Simulation summary

With r²SCAN, we obtain for Ag [No. 225] (in shear on (110) along [1-10], other stresses relaxed) a separation of the neighboring silver atoms pulled apart most when sheared to 14% strain of 3.038 Å, a separation of the neighboring silver atoms pulled apart most when sheared to 17.5% strain of 3.078 Å and a separation of the neighboring silver atoms pulled apart most when sheared to 21% strain of 3.120 Å.